First-principles data

an interstitial O2 molecule in amorphous In-Ga-Zn oxide (In:Ga:Zn = 1:3:6), mean over sites beside voids
functional: r2SCAN
remark: a learned potential made the glass; not checked against measurements; only 4 of 8 sites gave a value; it may sooner change its charge at most sites; a lower hop is often missed; one hop doesn't show how mobile it is; the sites that gave a value needn't be typical
lowest single-hop barrier (charge 0, O2 moves to another place): 1.75 eV

interstitial F in a-InGaZnO$_{4}$ at a reduced density of 4.75 g/cm³, site-averaged value
functional: HISS
remark: a learned potential made the glass; not checked against measurements; a lower hop is often missed; one hop doesn't show how mobile it is
lowest single-hop barrier (charge -1, F moves to another place): 0.88 eV

hydrogen interstitial (H_i) in amorphous In-La oxide with In:La = 5:1, site-averaged value
functional: HISS
remark: a learned potential made the glass; not checked against measurements
lowest single-hop barrier (charge +1, the proton moves to another O): 0.70 eV
lowest single-hop barrier (charge -1, H moves among the metals): 0.60 eV

substitutional H on an O site in amorphous In-Ga-Sn-Zn oxide, In:Ga:Sn:Zn = 2:1:1:2, site-averaged value
functional: DD-PBE0
remark: a learned potential made the glass; not checked against measurements; in r2SCAN it would probably ionise first at some sites
lowest single-hop barrier (charge +1, from H on metal to a hydroxyl): 1.33 eV

O_i defect in amorphous In-Ga-Zn oxide, cation ratio In:Ga:Zn = 1:3:2, site-averaged value
functional: r2SCAN
remark: a learned potential made the glass; not checked against measurements; it may sooner change its charge at some sites; a lower hop is often missed
lowest single-hop barrier (charge -2, the spare oxide ion moves on): 0.94 eV

H_i defect in amorphous In-Ga-Mg oxide, cation ratio In:Ga:Mg = 1:1:1, site-averaged value
functional: DD-PBE0
remark: a learned potential made the glass; not checked against measurements
lowest single-hop barrier (charge +1, the proton moves to another O): 0.74 eV

F_i defect in amorphous In-Ga-Zn oxide, cation ratio In:Ga:Zn = 1:1:2, site-averaged value
functional: DD-PBE0
remark: a learned potential made the glass; not checked against measurements; a lower hop is often missed; one hop doesn't show how mobile it is
lowest single-hop barrier (charge -1, F moves to another place): 1.10 eV

V_O+H complex in a-InWO with In:W = 14:1, site-averaged value
functional: HISS
remark: a learned potential made the glass; not checked against measurements; only 4 of 12 sites gave a value; in r2SCAN it would probably ionise first at some sites
lowest single-hop barrier (charge +1, the O about the H rearrange): 0.59 eV